1. short-circuited Ir/o-Hf0.5Zr0.5O2/Ir heterostructure (polar Pca2_1 phase, all layers (111)-oriented), 6 cation planes thick, ordered alloy, fcc Ir strained to fit the film, abrupt single-domain model, polarization counted from cubic fluorite, with 1/2 O removed and 1/2 F added for each outermost cation at its top interface, polarized toward the top interface, at the interface that the polarization points away from: r2SCAN+rVV10 (remark: not checked against measurements) O(film)–Ir(electrode) contacts per unit interface area 8.8 per nm², smallest interatomic separation between film-side O and electrode-side Ir 1.98 Å, average O–Ir contact length (O in the film, Ir in the electrode) 2.15 Å, Hf(film)–Ir(electrode) contacts per unit interface area 15.5 per nm², smallest interatomic separation between film-side Hf and electrode-side Ir 2.99 Å, average Hf–Ir contact length (Hf in the film, Ir in the electrode) 3.45 Å
2. ferroelectric t-PbTiO3(001) (P4mm) between (001)-oriented iridium plates with no voltage across them, 16 cation planes thick, ending in TiO2 below and PbO above, fcc Ir strained to fit the film, abrupt single-domain model, polarized away from the top interface, at the interface that the polarization points away from: r2SCAN+rVV10 (remark: not checked against measurements) O(film)–Ir(electrode) contacts per unit interface area 6.6 per nm², smallest interatomic separation between film-side O and electrode-side Ir 2.02 Å, average O–Ir contact length (O in the film, Ir in the electrode) 2.02 Å, Pb(film)–Ir(electrode) contacts per unit interface area 6.6 per nm², smallest interatomic separation between film-side Pb and electrode-side Ir 2.69 Å, average Pb–Ir contact length (Pb in the film, Ir in the electrode) 2.69 Å